| Crystal | Symmetry | System | Method | Remark | Result |
|---|---|---|---|---|---|
| zinc-blende Ge0.5Si0.5 | - | Pd(Si) | DD-RSH-CAM | - | ZPL position for hole capture by a center of charge -1 0.76 eV |
| anatase TiO2 | I4_1/amd | Ru(Ti) | HSE06 | - | ZPL position for hole capture by a center of charge 0 2.29 eV; Franck-Condon shift d_FC for capture of a hole by a center of charge 0 0.76 eV; average phonon energy for hole capture in charge state 0 90 meV; lower-bound Huang-Rhys factor for capture of a hole by the defect with charge 0 8.5; crossing-point barrier for nonradiative multiphonon hole capture by the center in charge state 0 0.77 eV; PL band maximum ħω_max for radiative capture of a VBM hole in charge state 0 1.53 eV |
| ordered In0.75Al0.25As | P-43m | Ni(Al), chemically ordered alloy | HSE06 | this method missed its lab check on levels | ZPL energy for electron capture by the 0 charge state 0.88 eV; Franck–Condon shift for electron capture at charge 0 0.20 eV; avg. phonon energy (e⁻ capture at q = 0) 22 meV; lower-bound estimate of the Huang–Rhys parameter S for electron trapping in charge state 0 9.1; classical NMP barrier (e⁻ capture, initial charge state 0) 0.58 eV; vertical emission energy for radiative electron capture by the 0 state 0.68 eV |
| Al7BN8 | Cm | Ta on B's site, an ordered alloy | r2SCAN with HSE06 band edges | - | ZPL position for hole capture by a center of charge +1 3.13 eV; Franck-Condon shift d_FC for capture of a hole by a center of charge +1 0.81 eV; average phonon energy for hole capture in charge state +1 82 meV; lower-bound Huang-Rhys factor for capture of a hole by the defect with charge +1 9.9; crossing-point barrier for nonradiative multiphonon hole capture by the center in charge state +1 1.65 eV; emission linewidth at 300 K for hole capture by the +1 charge state 0.63 eV |
| bixbyite In2O3 | Ia-3 | interstitial Pd | HSE06 | a lower state may be missing; this method missed its lab check on levels | ZPL energy for electron capture by the +3 charge state 1.75 eV; Franck–Condon shift for electron capture at charge +3 1.23 eV; avg. phonon energy (e⁻ capture at q = +3) 60 meV; lower-bound estimate of the Huang–Rhys parameter S for electron trapping in charge state +3 20.4; classical NMP barrier (e⁻ capture, initial charge state +3) 0.06 eV |
| tetragonal ZrO2 | - | Pd(i) | r2SCAN with HSE06 band edges | a lower state may be missing | ZPL position for hole capture by a center of charge +1 2.98 eV; Franck-Condon shift d_FC for capture of a hole by a center of charge +1 1.19 eV; average phonon energy for hole capture in charge state +1 54 meV; lower-bound Huang-Rhys factor for capture of a hole by the defect with charge +1 22.1; crossing-point barrier for nonradiative multiphonon hole capture by the center in charge state +1 0.68 eV; emission linewidth at 300 K for hole capture by the +1 charge state 0.67 eV |
| 2H-WS2 | P63/mmc | Ag on W's site | r2SCAN+rVV10 with HSE06 band edges | a lower state may be missing | ZPL position for hole capture by a center of charge -2 1.20 eV; Franck-Condon shift d_FC for capture of a hole by a center of charge -2 0.04 eV; emission linewidth at 300 K for hole capture by the -2 charge state 0.11 eV |
| ScAl7N8 | Cm | Zr on Al's site, an ordered alloy, on the 2a site with 4 N neighbours at a mean 1.91 Å | HSE06 | this method missed its lab check on levels | ZPL position for hole capture by a center of charge 0 4.29 eV; Franck-Condon shift d_FC for capture of a hole by a center of charge 0 0.83 eV; average phonon energy for hole capture in charge state 0 73 meV; lower-bound Huang-Rhys factor for capture of a hole by the defect with charge 0 11.3; crossing-point barrier for nonradiative multiphonon hole capture by the center in charge state 0 3.62 eV; PL band maximum ħω_max for radiative capture of a VBM hole in charge state 0 3.46 eV |
| zinc-blende AlP | F-43m | As(Al) | HSE06 | - | ZPL energy for electron capture by the +2 charge state 1.33 eV; Franck–Condon shift for electron capture at charge +2 0.28 eV; avg. phonon energy (e⁻ capture at q = +2) 43 meV; lower-bound estimate of the Huang–Rhys parameter S for electron trapping in charge state +2 6.5; classical NMP barrier (e⁻ capture, initial charge state +2) 0.98 eV; vertical emission energy for radiative electron capture by the +2 state 1.05 eV |
| wurtzite ZnO | P63mc | Si on O's site | r2SCAN with HSE06 band edges | an unsure finite-size correction | ZPL position for hole capture by a center of charge +2 1.62 eV; Franck-Condon shift d_FC for capture of a hole by a center of charge +2 0.73 eV; average phonon energy for hole capture in charge state +2 49 meV; lower-bound Huang-Rhys factor for capture of a hole by the defect with charge +2 15.0; crossing-point barrier for nonradiative multiphonon hole capture by the center in charge state +2 0.27 eV; emission linewidth at 300 K for hole capture by the +2 charge state 0.52 eV |
| c-BN | - | Fe(i) | r2SCAN with HSE06 band edges | a lower state may be missing | ZPL energy for electron capture by the +2 charge state 3.15 eV; Franck–Condon shift for electron capture at charge +2 0.58 eV; avg. phonon energy (e⁻ capture at q = +2) 130 meV; lower-bound estimate of the Huang–Rhys parameter S for electron trapping in charge state +2 4.4; classical NMP barrier (e⁻ capture, initial charge state +2) 2.86 eV; emission linewidth at 300 K for electron capture by the +2 charge state 0.65 eV |
| gamma-InSe | R3m | P(i) | r2SCAN+rVV10 with HSE06 band edges | a lower state may be missing | ZPL position for hole capture by a center of charge -1 0.68 eV |
| ceria (CeO2) | Fm-3m | Cr(i) | r2SCAN with HSE06 band edges | a lower state may be missing; an unsure finite-size correction | ZPL energy for electron capture by the +4 charge state 2.09 eV; Franck–Condon shift for electron capture at charge +4 0.65 eV; avg. phonon energy (e⁻ capture at q = +4) 45 meV; lower-bound estimate of the Huang–Rhys parameter S for electron trapping in charge state +4 14.4; classical NMP barrier (e⁻ capture, initial charge state +4) 0.81 eV; emission linewidth at 300 K for electron capture by the +4 charge state 0.48 eV |
| CuAu-ordered Ga0.5Al0.5As | - | Ag(Al), chemically ordered alloy | DD-RSH-CAM | may be too deep | ZPL energy for electron capture by the -1 charge state 1.14 eV; Franck–Condon shift for electron capture at charge -1 0.14 eV; avg. phonon energy (e⁻ capture at q = -1) 33 meV; lower-bound estimate of the Huang–Rhys parameter S for electron trapping in charge state -1 4.2; classical NMP barrier (e⁻ capture, initial charge state -1) 1.85 eV; vertical emission energy for radiative electron capture by the -1 state 1.00 eV |
| Ta3N5 | Cmcm | interstitial Co | r2SCAN with HSE06 band edges | a lower state may be missing | ZPL energy for electron capture by the +2 charge state 1.18 eV; Franck–Condon shift for electron capture at charge +2 0.74 eV; avg. phonon energy (e⁻ capture at q = +2) 50 meV; lower-bound estimate of the Huang–Rhys parameter S for electron trapping in charge state +2 14.8; classical NMP barrier (e⁻ capture, initial charge state +2) 0.07 eV |
| zinc-blende SiC | - | Ag(C) | DD-RSH-CAM | - | ZPL position for hole capture by a center of charge +2 1.29 eV; Franck-Condon shift d_FC for capture of a hole by a center of charge +2 0.36 eV; average phonon energy for hole capture in charge state +2 65 meV; crossing-point barrier for nonradiative multiphonon hole capture by the center in charge state +2 0.61 eV; PL band maximum ħω_max for radiative capture of a VBM hole in charge state +2 0.93 eV; emission linewidth at 300 K for hole capture by the +2 charge state 0.39 eV |
| 2H-MoSe2 | P63/mmc | Sb on Mo's site | DD-RSH-CAM | this method missed its lab check on levels | ZPL energy for electron capture by the 0 charge state 0.89 eV; Franck–Condon shift for electron capture at charge 0 0.05 eV; vertical emission energy for radiative electron capture by the 0 state 0.84 eV; emission linewidth at 300 K for electron capture by the 0 charge state 0.13 eV |
| ferroelectric LiNbO3 | R3c | H(O) | HSE06 | this method missed its lab check on levels | ZPL position for hole capture by a center of charge 0 4.38 eV; Franck-Condon shift d_FC for capture of a hole by a center of charge 0 1.09 eV; average phonon energy for hole capture in charge state 0 88 meV; lower-bound Huang-Rhys factor for capture of a hole by the defect with charge 0 12.3; crossing-point barrier for nonradiative multiphonon hole capture by the center in charge state 0 2.49 eV; PL band maximum ħω_max for radiative capture of a VBM hole in charge state 0 3.29 eV |
| AlSb | - | H(i) | r2SCAN+rVV10 with HSE06 band edges | - | ZPL position for hole capture by a center of charge 0 1.16 eV; Franck-Condon shift d_FC for capture of a hole by a center of charge 0 0.34 eV; average phonon energy for hole capture in charge state 0 146 meV; crossing-point barrier for nonradiative multiphonon hole capture by the center in charge state 0 0.48 eV; emission linewidth at 300 K for hole capture by the 0 charge state 0.53 eV |
| AlAs | - | I(As) | HSE06 | a charge may not be stable | ZPL position for hole capture by a center of charge +1 1.70 eV; Franck-Condon shift d_FC for capture of a hole by a center of charge +1 0.56 eV; average phonon energy for hole capture in charge state +1 25 meV; lower-bound Huang-Rhys factor for capture of a hole by the defect with charge +1 22.8; crossing-point barrier for nonradiative multiphonon hole capture by the center in charge state +1 0.58 eV; PL band maximum ħω_max for radiative capture of a VBM hole in charge state +1 1.14 eV |
| beta-Si3N4 | - | Fe(Si) | HSE06 | this method missed its lab check on levels | ZPL position for hole capture by a center of charge -2 3.70 eV; Franck-Condon shift d_FC for capture of a hole by a center of charge -2 0.62 eV; average phonon energy for hole capture in charge state -2 114 meV; lower-bound Huang-Rhys factor for capture of a hole by the defect with charge -2 5.4; crossing-point barrier for nonradiative multiphonon hole capture by the center in charge state -2 3.87 eV; PL band maximum ħω_max for radiative capture of a VBM hole in charge state -2 3.09 eV |
| 2H-WSe2 | - | Al(i) | HSE06 | a lower state may be missing; this method missed its lab check on levels | ZPL energy for electron capture by the +2 charge state 1.19 eV; Franck–Condon shift for electron capture at charge +2 0.04 eV; vertical emission energy for radiative electron capture by the +2 state 1.15 eV; emission linewidth at 300 K for electron capture by the +2 charge state 0.11 eV |
| tetragonal PbTiO3 | P4mm | S(O), Wyckoff 1b site, 1-fold coordinated by Ti, mean neighbour distance 1.76 Å | r2SCAN with HSE06 band edges | an unsure finite-size correction | ZPL energy for electron capture by the +6 charge state 2.30 eV; Franck–Condon shift for electron capture at charge +6 0.71 eV; avg. phonon energy (e⁻ capture at q = +6) 57 meV; classical NMP barrier (e⁻ capture, initial charge state +6) 0.89 eV; emission linewidth at 300 K for electron capture by the +6 charge state 0.53 eV |
| Dy2O3 | Ia-3 | W on Dy's site, on the 8a site with 6 O neighbours at a mean 2.28 Å | r2SCAN with HSE06 band edges | - | ZPL position for hole capture by a center of charge +2 2.74 eV; Franck-Condon shift d_FC for capture of a hole by a center of charge +2 1.06 eV; average phonon energy for hole capture in charge state +2 72 meV; lower-bound Huang-Rhys factor for capture of a hole by the defect with charge +2 14.7; crossing-point barrier for nonradiative multiphonon hole capture by the center in charge state +2 0.67 eV; emission linewidth at 300 K for hole capture by the +2 charge state 0.69 eV |
| hexagonal La2O3 | P-3m1 | Re(La) | DD-RSH-CAM | - | ZPL energy for electron capture by the +3 charge state 3.18 eV; Franck–Condon shift for electron capture at charge +3 1.52 eV; avg. phonon energy (e⁻ capture at q = +3) 80 meV; lower-bound estimate of the Huang–Rhys parameter S for electron trapping in charge state +3 18.9; classical NMP barrier (e⁻ capture, initial charge state +3) 0.46 eV; vertical emission energy for radiative electron capture by the +3 state 1.67 eV |
| rhombohedral BaTiO3 | R3m | C(O) | r2SCAN with HSE06 band edges | - | ZPL position for hole capture by a center of charge 0 2.39 eV; Franck-Condon shift d_FC for capture of a hole by a center of charge 0 1.60 eV; average phonon energy for hole capture in charge state 0 27 meV; lower-bound Huang-Rhys factor for capture of a hole by the defect with charge 0 58.9; crossing-point barrier for nonradiative multiphonon hole capture by the center in charge state 0 0.10 eV; emission linewidth at 300 K for hole capture by the 0 charge state 0.71 eV |
| ordered In0.125Al0.875N | Cm | Bi(In), chemically ordered alloy | HSE06 | - | ZPL energy for electron capture by the +2 charge state 2.55 eV; Franck–Condon shift for electron capture at charge +2 0.80 eV; avg. phonon energy (e⁻ capture at q = +2) 87 meV; lower-bound estimate of the Huang–Rhys parameter S for electron trapping in charge state +2 9.2; classical NMP barrier (e⁻ capture, initial charge state +2) 0.96 eV; vertical emission energy for radiative electron capture by the +2 state 1.75 eV |
| ordered Hf0.5Zr0.5O2 | P2_1 | La(Zr), chemically ordered alloy | r2SCAN with HSE06 band edges + a polaron self-interaction correction | this method missed its lab check on levels | ZPL energy for electron capture by the 0 charge state 4.82 eV; Franck–Condon shift for electron capture at charge 0 1.15 eV; avg. phonon energy (e⁻ capture at q = 0) 55 meV; lower-bound estimate of the Huang–Rhys parameter S for electron trapping in charge state 0 21.1; classical NMP barrier (e⁻ capture, initial charge state 0) 2.91 eV; emission linewidth at 300 K for electron capture by the 0 charge state 0.67 eV |
| sinoite (Si2ON2) | - | F(i) | r2SCAN with HSE06 band edges | a lower state may be missing | ZPL energy for electron capture by the 0 charge state 5.35 eV; Franck–Condon shift for electron capture at charge 0 2.14 eV; emission linewidth at 300 K for electron capture by the 0 charge state 0.97 eV |
| zinc-blende BP | F-43m | Sn(P) | r2SCAN with HSE06 band edges | this method missed its lab check on levels | ZPL energy for electron capture by the 0 charge state 1.27 eV |
| ordered Ge0.25Si0.75 | P-4m2 | F(Ge), chemically ordered alloy | r2SCAN with HSE06 band edges | this method missed its lab check on levels | ZPL energy for electron capture by the +1 charge state 0.62 eV |
| CdI2-type HfS2 | - | Ta(i) | r2SCAN+rVV10 with HSE06 band edges | a lower state may be missing | ZPL position for hole capture by a center of charge +2 1.09 eV |